DFT results

[DFT (r2SCAN)] low-density a-InGaZnO4 (ρ = 5.53 g/cm³), O atom (bonded to 3 In and 1 Ga; 3.59 Å from the defect) at an O vacancy holding two H (charge +2; as one H on metal and a hydroxyl; the missing O was bonded to 3 In and 1 Ga; nearest metals Ga at 1.9 Å, In at 2.3 Å, In at 2.4 Å, In at 2.6 Å and In at 3.5 Å) (remark: such values missed their lab check; a learned potential made the glass; includes a lasting rearrangement of the glass): C_Q(¹⁷O) = -2.33 MHz, electric field gradient asymmetry parameter = 0.13